Calculated properties

step Co(CH3N(CH2)CH2CH2N(CH3)CH3)* → Co* + CH3N(CH2)CH2CH2N(CH3)CH3* on the (100) face of CoSi, Co/Si-terminated | harmonic transition-state theory on rev-vdW-DF2 (remark: this method missed its lab check on barriers; DFT didn't follow the whole path) | log10 of the forward rate constant in s⁻¹ at 200 °C -9.0 | log10 of the forward rate constant in s⁻¹ at 300 °C -5.2 | log10 of the forward rate constant in s⁻¹ at 400 °C -2.5 | log10 of the reverse reaction rate per site in s⁻¹ at unit coverages and 300 °C 2.2
isolated system of one neutral nickel atom and one neutral indium atom, lowest-energy electronic solution found, vs. two non-interacting atoms | scalar-relativistic PBE0 (remark: not checked against measurements) | two-body interaction energy at 2.2 Å separation -1.515 eV
c-boron nitride, C_N center, defect charge -1, concentration 1e20 cm⁻³, carrier-phonon scattering not included | PBEsol (partly with r2SCAN force constants) + T-matrix and Boltzmann transport (remark: the same calculation in r2SCAN missed its lab check on dopants that give free carriers; the defect's scattering is probably a little low) | decrease in the lattice contribution to the thermal conductivity at 300 K 1.9 % | additional thermal resistivity at 300 K 0.023 m K/kW
amorphous In-Ga-Zn oxide (In:Ga:Zn = 3:2:1), O atom (bonded to 2 In and 2 Zn; 3.60 Å from the defect) at an O vacancy (charge +2; the missing O was bonded to 2 In, 1 Ga and 1 Zn; nearest metals Zn at 2.5 Å, In at 2.8 Å, Ga at 2.8 Å, In at 3.3 Å and In at 3.5 Å) | r2SCAN (remark: such values missed their lab check; a learned potential made the glass; includes a lasting rearrangement of the glass) | electric quadrupole coupling constant C_Q of the O-17 nucleus 2.10 MHz | electric field gradient asymmetry parameter 0.86
gas-phase reaction Si(CH3)3(NHSi(CH3)3) + SiH3OH → Si(CH3)3(OSiH3) + Si(CH3)3(NH2), second reactant: a molecular model of a lone silanol, in its smallest model; surface modeled: silica | ωB97M-V//ωB97X-D3(BJ) (remark: not checked against measurements) | reaction enthalpy ΔH_r (298 K) -52.7 kJ mol⁻¹ | ΔG_r at 1 bar and 100 °C -63.6 kJ mol⁻¹ | ΔG_r at 1 bar and 200 °C -66.3 kJ mol⁻¹ | ΔG_r at 1 bar and 300 °C -68.9 kJ mol⁻¹ | ΔG_r at 1 bar and 400 °C -71.4 kJ mol⁻¹
Cl adsorbed on clean Ge(100)-p(2×2) with tilted dimers, 4.7 atoms/nm², reaction Cl(g) → Cl(surface), surface area of 1.28 nm² per cell | rev-vdW-DF2//r2SCAN+rVV10 (remark: r2SCAN+rVV10 missed its lab check on metals) | mean ΔE_rxn from zero up to this coverage -3.39 eV
HCOOH/Ru(0001) | optB88-vdW//rev-vdW-DF2 (remark: the same calculation in rev-vdW-DF2 missed its lab check on binding energies) | ΔG_ads (harmonic approximation, 200 °C, 10 Pa) 0.34 eV | ΔG_ads (harmonic approximation, 300 °C, 10 Pa) 0.59 eV | ΔG_ads (harmonic approximation, 400 °C, 10 Pa) 0.83 eV
Al(CH2CHCH2)Cl* → AlCl* + CH2CHCH2* on Al/Co-terminated CoAl(110) | optB88-vdW//rev-vdW-DF2 (remark: the same calculation in rev-vdW-DF2 missed its lab check) | energy barrier for the surface reaction from the adsorbed initial state 0.15 eV
the reaction Mo(CH2CHCHCH2)3* → Mo(CH2CHCHCH2)2(CH2CHCHCH)* + H* on Mo(110) | optB88-vdW//rev-vdW-DF2 (remark: the same calculation in rev-vdW-DF2 missed its lab check; the barrier may be far too high, as the path may not begin at the reactant's lowest pose) | energy barrier for the surface reaction from the adsorbed initial state 3.71 eV | TS energy vs. gas-phase reactant -2.00 eV
the gas-phase dissociative electron attachment e⁻ + Si(tBu)F2 → SiF2 + tBu⁻ | B2GP-PLYP-D3(BJ)//ωB97X-D3(BJ) (remark: not checked against measurements) | thermochemical reaction threshold ΔE(0 K) 1.57 eV
amorphous SiO2 with 4.1×10¹⁴ OH/cm², reaction [C5H9O2]* + Ru(EtCp)2 → EtCp* + [C5H9O2]Ru(EtCp) (Ru(EtCp)2 = bis(ethylcyclopentadienyl)ruthenium) at a full inhibitor layer of pivalic acid (bound by tBuCOOH + OH* → C5H9O2* + H2O; 2.8 per nm²), surface cell area 1.45 nm², p = 10 Pa | transition-state theory on rev-vdW-DF2//r2SCAN+rVV10 (remark: not checked against measurements; from a constrained structure, not a true saddle; one patch of a glass that a learned potential made; the slab has a lower form; with estimated vibrations) | common logarithm of the forward reaction rate coefficient (per second, from the adsorbed state) at 250 °C -33.7
β-Si3N4(0001) with 6.0 OH and 6.0 NH per nm², reaction O-[C3H9Si]* + HfCl4 → O-HfCl3* + [C3H9Si]Cl at a full inhibitor layer of (dimethylamino)trimethylsilane (bound by SiMe3(NMe2) + H* → SiC3H9* + C2H7N; 2.0 per nm²), less one molecule per cell,, 1.50 nm² cell, gas at 10 Pa | transition-state theory on rev-vdW-DF2//r2SCAN+rVV10 (remark: not checked against measurements; the slab has a lower form; with estimated vibrations) | common logarithm of the forward reaction rate coefficient (per second, from the adsorbed state) at 250 °C -19.8
SiGe:Sb (F-43m, N_Sb = 3.7×10²⁰ cm⁻³, 1.56% of Ge sites), ordered alloy, neutral dopants in a periodic supercell, undoped r2SCAN lattice parameters, without SOC | HSE06 on r2SCAN geometries (remark: not checked against measurements) | root-mean-square matrix element for electron scattering by dopants, multiplied by the cell volume, at wavevector transfer 0.57 Å⁻¹ and 0.04 eV from the band edge 7 eV Å³
the reaction SiCl2CH3* → SiClCH3* + Cl* on Si-terminated CoSi2(111) | harmonic transition-state theory on RPBE//rev-vdW-DF2 | log10 of the forward rate constant in s⁻¹ at 200 °C 9.9 | log10 of the forward rate constant in s⁻¹ at 300 °C 10.4 | log10 of the forward rate constant in s⁻¹ at 400 °C 10.7 | log10 of the reverse reaction rate per site in s⁻¹ at unit coverages and 300 °C 10.6
isolated system of one neutral technetium atom and one neutral iodine atom, lowest-energy electronic solution found, vs. two non-interacting atoms | scalar-relativistic ωB97M-V (remark: not checked against measurements) | two-body interaction energy at 1.4 Å separation 51.62 eV | two-body interaction energy at 1.5 Å separation 33.65 eV | two-body interaction energy at 1.6 Å separation 21.38 eV | two-body interaction energy at 1.8 Å separation 7.277 eV | two-body interaction energy at 2 Å separation 0.976 eV | two-body interaction energy at 2.2 Å separation -1.704 eV
Nb_1 on clean TiN(100) | r2SCAN+rVV10 | shortest distance to an N atom at the transition state of the lowest-barrier hop 1.98 Å | adatom z coordinate at the saddle point of the easiest hop, with the clean surface's topmost atom at z = 0 1.76 Å | atoms-in-molecules (AIM) charge at the saddle point of the minimum-barrier hop 0.31 e | magnitude of the Hirshfeld atomic spin population N↑ − N↓ of the adatom at the easiest hop's saddle point 0.93 μ_B
tetragonal Ag3Ca5 in I4/mcm, after r2SCAN structural relaxation | PBEsol | a-axis ρ₀λ figure of merit in the constant-mean-free-path approximation 20.2 ×10⁻¹⁶ Ω m² | c-axis ρ₀λ figure of merit in the constant-mean-free-path approximation 24.1 ×10⁻¹⁶ Ω m² | ρλ product (constant mean free path, from the direction-averaged conductivity) 21.3 ×10⁻¹⁶ Ω m²
H-covered Si(001)-2×1, strained by −1.5% in its plane, reaction Ge2H6(g) + H* → GeH3* + GeH4(g) (exchange with a surface group; the molecule's Ge atom gives one of its own H atoms to the leaving group, and takes the surface's) at a surface Si atom, 2.29 nm² cell | r2SCAN+rVV10 (remark: not checked against measurements) | surface reaction barrier from the adsorbed reactant, E_act 1.75 eV | TS energy vs. separated reactants 1.43 eV | activation energy of the reverse reaction starting from the adsorbed products 1.72 eV | E_a,overall incl. desorption (largest energy increase from any state to a later one) 1.75 eV
clean (111) surface of copper, reaction RuO4 → RuO3* + O* at a full inhibitor layer of benzotriazole (bound by benzotriazole → C6H4N3* + ½ H2; 4.7 per nm²), less one molecule per cell,, surface cell area 1.48 nm², p = 10 Pa | transition-state theory on rev-vdW-DF2//r2SCAN+rVV10 (remark: not checked against measurements; from a constrained structure, not a true saddle; its electronic state is in doubt; the adsorbed precursor is ionized, so this holds only at about one per cell; the inhibitors move aside, over an unknown barrier; the rate leaves out the wait in a deeper state, so may be far too fast; the top may be a constrained point on the way into the layer; with estimated vibrations) | common logarithm of the forward reaction rate coefficient (per second, from the adsorbed state) at 250 °C 8.9
the reaction Ni(cyclo[CCHCHCHCH])(Cp)* → Ni(Cp)* + cyclo[CCHCHCHCH]* on Al/Ni-terminated NiAl(110) | harmonic transition-state theory on RPBE//rev-vdW-DF2 (remark: the saddle has no imaginary mode on a rigid slab) | log10 of the forward rate constant in s⁻¹ at 200 °C 9.1 | log10 of the forward rate constant in s⁻¹ at 300 °C 9.7 | log10 of the forward rate constant in s⁻¹ at 400 °C 10.1 | log10 of the reverse reaction rate per site in s⁻¹ at unit coverages and 300 °C 7.4
atomic Cl adsorbed on Ni/Si-terminated NiSi(010) (axes b < a < c) | optB88-vdW//rev-vdW-DF2 (remark: the same calculation in rev-vdW-DF2 missed its lab check) | ΔE_ads (negative for stable adsorption) -3.59 eV | formation energy referenced to gas-phase HCl and H2 -1.38 eV
gaseous RhCp(CNMe), name: (cyclopentadienyl)(methyl isocyanide)rhodium | B2GP-PLYP-D3(BJ)//ωB97X-D3(BJ) (remark: not checked against measurements; spin-contaminated) | anion vertical detachment energy 1.67 eV
Ag in Fm-3m, Ni on Ag's site | PBEsol (remark: this method missed its lab check) | one third of the trace of the isotropic elastic dipole tensor, Tr(P)/3 (positive if the defect expands the lattice) -4.7 eV
a-Al2O3 with OH coverage of 7.2 nm⁻², surface O atom (bonded to H and Al, and to Ga of the adsorbate; level with the adsorbate-free surface's top heavy atom) beside intact adsorbed GaCl3, adsorbate coverage of 0.90 per nm² | r2SCAN+rVV10 (remark: one small patch, and a learned potential made the glass; the surface is metastable, as it has a lower form; a bond of the surface opens) | length of the O–H bond 0.96 Å | length of the O–Al bond 1.82 Å | O–Ga bond length to the adsorbate 1.90 Å